Computed values

Task: estimate the GGA-PBEsol result for Y₂BiSe (yttrium bismuth selenide) in Fd3̄m, No. 227 (cell parameters taken from Y₂BiTe).
Answer: density of states within about 0.4 eV of the Fermi level 0.428 states/eV per atom

Task: estimate the r2SCAN+rVV10 result for Pt₇Ge₂Si₂ in P3m1, No. 156.
Answer: density of states within about 0.4 eV of the Fermi level 0.338 states/eV per atom

Q: What does r2SCAN+SOC give for intermetallic Ir₂Ga₅ in C2/c, No. 15 ([010] axis strained uniaxially by -3%)?
A: The density of states within about 0.4 eV of the Fermi level is 0.174 states/eV per atom.

Q: What does LDA give for MnGa2Al6 in P-6?
A: The density of states within about 0.4 eV of the Fermi level is 0.407 states/eV per atom.

Q: What does r2SCAN+D3(BJ) give for Ta₂WMoSe₈ (tantalum tungsten molybdenum selenide) in P6̄m2, No. 187 ([112̄0] axis strained uniaxially by +1.6%)?
A: The density of states within about 0.4 eV of the Fermi level is 0.351 states/eV per atom, the energy relative to the unstrained cell is 2.608 meV/atom and the uniaxial stress, positive in tension is 2.472 GPa.

Q: What does LDA give for ordered Zn₀.₂₅Hg₀.₇₅P₂ in C2/m, No. 12 (-0.75% biaxial strain parallel to (100))?
A: The density of states within about 0.4 eV of the Fermi level is 0.195 states/eV per atom.

Q: What does r²SCAN give for intermetallic ZnPdAg₃ in Cm, No. 8?
A: The density of states within about 0.4 eV of the Fermi level is 0.292 states/eV per atom.

Task: estimate the HSE result for Hf4CO in I41md.
Answer: density of states within about 0.4 eV of the Fermi level 0.303 states/eV per atom

Q: What does WC give for Ti9O17 in P-1?
A: The density of states within about 0.4 eV of the Fermi level is 0.507 states/eV per atom.

Task: estimate the GGA-PBEsol result for Ga₆AlAsSb₆ in R3m, No. 160 (-2% biaxial strain parallel to (0001)).
Answer: density of states within about 0.4 eV of the Fermi level 0.046 states/eV per atom, energy relative to the unstrained cell 9.018 meV/atom and mean in-plane stress, positive in tension -2.589 GPa

Q: What does TASK give for Nb₃Si₅C₈ in P3m1, No. 156?
A: The density of states within about 0.4 eV of the Fermi level is 0.302 states/eV per atom.

Q: What does r2SCAN+rVV10 give for ScGe₃BiTe₆ in R3m, No. 160 (6 GPa) (remark: doubtful: the average over energy may be far from the value at the Fermi level itself, and can even change the other way)?
A: The density of states within about 0.4 eV of the Fermi level is 0.277 states/eV per atom.